DFT results

Ba (No. 63) (geometry optimized at the r²SCAN level, axis convention a < c < b) was studied in r2SCAN with spin–orbit coupling (remark: the structure isn't fully relaxed; the lattice has imaginary phonons at 295 K in one or more functionals), where its ρ₀λ product along a (constant mean free path approximation) equals 32.9 ×10⁻¹⁶ Ω m², its (ρ₀λ)_b, constant mean free path equals 35.7 ×10⁻¹⁶ Ω m², its product of bulk resistivity and electron mean free path for current along c, with constant mean free path equals 32.2 ×10⁻¹⁶ Ω m² and its ρλ product (constant mean free path, from the direction-averaged conductivity) equals 33.5 ×10⁻¹⁶ Ω m².
Within HISS, an O vacancy with 2 N in place of 2 O beside it near the interface of amorphous Al2O3 on bixbyite In2O3(001) (at a depth of 0.1 Å in amorphous Al2O3 from interface 1) (remark: one site in one model; includes a wider rearrangement of the stack; the same calculation in HSE06 missed its lab check) is found to have a +3/+2 ionization level above the VBM of bixbyite In2O3 of 1.53 eV and a +2/0 ionization level above the VBM of bixbyite In2O3 of 2.21 eV.
NbI4 (No. 36) was studied in rev-vdW-DF2 (remark: not checked against measurements), where its formation energy per atom (from solid Nb and I₂ gas) equals -0.80 eV atom⁻¹.
Within CCSD(T)//ωB97X-D3(BJ), gaseous Mg(NMe2)(OH) (name: (dimethylamido)(hydroxo)magnesium) (remark: not checked against measurements; a structure keeps a stray imaginary mode) is found to have an adiabatic ionization energy (AIE) of 7.42 eV.
The reaction Si-O + H2O → Si-OH + H-O of one molecule with one Si-O bond in glassy Zn2SiO4 (single typical site, bond length 1.66 Å, target Si coordination: 4 O, leaving O coordination: 2 Si and 1 Zn, angles to the bond at O: 120°, 121°) was studied in r2SCAN+rVV10 (remark: barely checked against measurements; a learned potential made the glass; other bonds change too; probably about 0.2 eV too low, to judge by coupled cluster on molecules; the search is unsure in glasses with a metal; the highest of 2 saddles; includes a lasting rearrangement of the glass), where its ΔE‡ (relative to the separated gas molecule and glass) equals 1.41 eV.
Within GGA-PBEsol, In at the Si position in fluorite-type CoSi2 (No. 225) (remark: not checked against measurements) is found to have a ΔEf at a hydrostatic volume change ΔV/V0 = -1.5% of 188 meV, a ΔEf at a hydrostatic volume change ΔV/V0 = +1.5% of -182 meV, a ΔEf at -2% biaxial strain in the (001) plane of 199 meV, a ΔEf at +2% biaxial strain in the (001) plane of -180 meV, a change in defect formation energy at -1% strain under uniaxial stress along [100] of 31 meV and a change in defect formation energy at +1% strain under uniaxial stress along [100] of -29 meV.
the gas-phase dissociation MoCp(OH) → MoCp + OH was studied in ωB97M-V//ωB97X-D3(BJ) (remark: not checked against measurements), where its bond dissociation energy at 0 K equals 5.34 eV.
Within HSE06 on r2SCAN geometries, a Ga atom (bonded to 5 O; 3.75 Å from the defect) at interstitial H (charge -1; as H on metal; nearest metals Zn at 1.7 Å, Zn at 1.8 Å, Zn at 3.5 Å, Ga at 3.6 Å and In at 3.7 Å) in low-density amorphous structure of InGaZnO4 at 5.24 grams per cubic centimetre (remark: such values missed their lab check; a learned potential made the glass; usually not the lowest form at this charge; includes a lasting rearrangement of the glass) is found to have a ⁷¹Ga quadrupole coupling constant (C_Q) of -5.5 MHz.